[CCSD(T)//ωB97X-D3(BJ)] reaction Ge(SH)3(g) + e⁻ → Ge(SH)2⁻(g) + SH(g) (remark: not checked against measurements): thermodynamic threshold energy at 0 K = 0.37 eV
[HSE06 + Boltzmann transport with a constant mean free path] ReNbSi [P-62m, #189], r2SCAN-optimized geometry (remark: the same calculation in r2SCAN missed its lab check; so anisotropic that a polycrystal's value can lie far from the mean): low-field ordinary Hall constant at 295 K for a field applied along the a direction (positive if hole-like) = -2.75 ×10⁻¹⁰ m³/C, ordinary part of the weak-field Hall coefficient at 295 K for H//c (R_H < 0 if electron-like) = -1.90 ×10⁻¹⁰ m³/C, 295 K ordinary Hall coeff. (low field, avg. over directions, − for electrons, + for holes) = -2.47 ×10⁻¹⁰ m³/C
[HSE06-D3(BJ)//r²SCAN+rVV10] OH-covered Cu2O(100) (5.6 bridging OH per nm²), a model for native Cu oxide, reaction O-[C4H12NSi]* + Ru(EtCp)2 → O-Ru(EtCp)* + [C4H12NSi]EtCp (Ru(EtCp)2 = bis(ethylcyclopentadienyl)ruthenium) at a full inhibitor layer of bis(dimethylamino)dimethylsilane (bound by SiMe2(NMe2)2 + H* → SiC4H12N* + C2H7N; 1.4 per nm²), 1.43 nm² supercell (remark: not checked against measurements; from a constrained structure, not a true saddle): transition-state energy relative to the separated reactants = 3.97 eV, activation barrier relative to the adsorbed state = 4.90 eV
[PBEsol ΔSCF on r²SCAN+rVV10 geometries] clean Ru(0001), Cl atom (bonded to 3 Ru of the surface) of reacted AlMeCl2 (split into CH3AlCl (on Ru) and Cl (on Ru)), θ = 0.99 nm⁻² (remark: its lab check passed, but had no case like this; other products may be lower): Cl 2p3/2 binding energy (referenced to the Fermi level, calibrated to one measured line) = 198.95 eV
[DFT-LDA] polar orthorhombic (Pca21) ZrO2 with Nb on 3.12% of the cation sites and N on 1.56% of the anion sites, zero stress, single Zr31NbO63N SQS, single domain, axis 1 ∥ long axis, axis 3 ∥ P (fluorite reference) (remark: not checked against measurements): piezoelectric charge coefficient (d33) = -3.2 pm/V, piezoelectric charge coefficient (d31) = -1.1 pm/V, piezoelectric charge coefficient (d32) = -3.0 pm/V, piezoelectric charge coefficient (d15) = -2.4 pm/V, piezoelectric charge coefficient (d24) = 9.4 pm/V, d33,f piezo coefficient of a clamped thin film (c-axis direction) = -4.59 pm/V
[optB88-vdW//rev-vdW-DF2] the reaction CC(O)CHC(C)O* → CC(O)CHCO* + C* on Mo(111) (remark: the same calculation in rev-vdW-DF2 missed its lab check): intrinsic activation energy of the surface step, from the adsorbed reactant = 1.03 eV
[r²SCAN on HSE06 geometries] diamond cubic Si [Fd-3m, #227], substitutional Cd (Cd_Si), charge 0, spin 1, about C3v symmetry, nucleus: Si with 4 Si at 2.36 Å, 3.73 Å from the atom with the most spin, mean of 6 alike (remark: the ground state is unsure; the isotropic part lacks core polarization): isotropic hyperfine constant a(²⁹Si) = -9.86 MHz, ²⁹Si anisotropic hyperfine parameter b (with A∥ = a + 2b) = -2.40 MHz
[DD-PBE0 on HSE06 geometries] α-quartz SiO2, oxygen divacancy (V_O–V_O), charge state +1, total spin 1/2, approximate point group C1 (remark: this charge is never the stable one): combined contribution of all oxygen atoms to the net spin magnetisation = 0.21 electrons, combined contribution of all silicon atoms to the net spin magnetisation = 0.79 electrons
[ωB97X-D3(BJ)] gaseous PbH3, name: lead trihydride: ZPVE = 0.456 eV
[r²SCAN] hexagonal ReB2 (remark: not checked against measurements): fraction of the Fermi surface area on open sheets = 93 %, closed hole pockets, proportion of FS area = 7 %
[r²SCAN+rVV10] Cl atom adsorbed on the amorphous InGaZnO4 surface at 6.9 OH/nm², θ = 0.86 nm⁻² (remark: not checked against measurements; one small patch, and a learned potential made the glass; the surface is metastable, as it has a lower form): adsorbate binding energy E_b (more negative = stronger binding) = -1.68 eV, adsorption energy referenced to half a gas-phase Cl2 molecule = -0.37 eV
[HSE06 (relaxed in HSE06)] one Cl atom replacing one O atom in amorphous In-Ga-Zn oxide (In:Ga:Zn atomic ratio 2:2:1), O site, original bond lengths 1.93 Å (Ga), 2.09 Å (In), 2.15 Å (Zn), 2.15 Å (In) (remark: a learned potential made the glass; not checked against measurements; one site in one model; includes a lasting rearrangement of the glass): (+/−) CTL below the CBM = -0.35 eV